Simulation summary

Formula & Case & Functional & Remark & Increase in resistance-area product over the clean boundary [fΩ m²] & Resistance-area product [fΩ m²] & R̄ [%] & Ballistic Landauer conductance per unit area [×10¹⁵ S/m²] \\
\hline
W substituting for Ru at the Σ5 (310)[001] symmetric tilt grain boundary in CsCl-type RuAl & 3.55 solute atoms per nm² & r2SCAN + Landauer transport & this method missed its lab check on pure metals' clean boundaries; may not be converged & 1.08 & 3.48 & 81.9 & 0.2356 \\
Si at a (11-24)[1-100] STGB in hcp Ru & interstitial solute, N/A = 3.1 nm⁻² & PBEsol + Landauer transport & the same calculation in r2SCAN missed its lab check on pure metals' clean boundaries; may not be converged & -0.092 & 0.649 & 53.2 & 0.8194 \\
P in bcc Mo (at the Σ7 (321)[-111] STGB) & taking the place of molybdenum atoms, 1.08 solute atoms per square nanometre & LAK + Landauer transport & the same calculation in r2SCAN missed its lab check on pure metals' clean boundaries; may not be converged & 0.075 & 0.877 & 50.1 & 0.5715 \\
tungsten impurity at the Σ5 (210)[001] symmetric tilt boundary in fcc copper & taking the place of copper atoms, 7.0 solute atoms per square nanometre & PBEsol + Landauer transport & the same calculation in r2SCAN missed its lab check on pure metals' clean boundaries; may not be converged & 0.926 & 1.06 & 55.3 & 0.5191 \\
fcc Rh Σ5(001) twist GB with Cu solute & taking the place of rhodium atoms, 1.38 solute atoms per square nanometre & PBEsol + Landauer transport & the same calculation in r2SCAN missed its lab check on pure metals' clean boundaries; may not be converged & 0.019 & 0.440 & 51.0 & 1.159 \\
interstitial F at the Σ5(210)[001] STGB in CsCl-type NiAl & 5.45 solutes per nm² of boundary & PBEsol + Landauer transport & the same calculation in r2SCAN missed its lab check on pure metals' clean boundaries; the solute changed the boundary's structure; may not be converged & 0.895 & 1.68 & 63.1 & 0.3764 \\
H at the Σ11 (113)[1-10] symmetric tilt grain boundary in fcc Ir & interstitial solute, N/A = 8.16 nm⁻² & r2SCAN + Landauer transport & this method missed its lab check on pure metals' clean boundaries; may not be converged & 0.024 & 0.309 & 38.6 & 1.251 \\
bcc W Σ9 (114)[1-10] symmetrical tilt grain boundary containing B & interstitial solute, N/A = 4.69 nm⁻² & PBEsol+SOC + Landauer transport & the same calculation in r2SCAN missed its lab check on pure metals' clean boundaries; the functionals differ widely on the added resistance; may not be converged & -0.020 & 1.58 & 56.0 & 0.3546 \\